First-principles data

Calculations on Cs3PSeS2 (Cm) with WC (remark: doubtful: it includes the strain energy of another functional's geometry) yield a mixing energy relative to Cs3PS3 and Cs3PSe3 in the R3m structure of 2.619 meV atom⁻¹.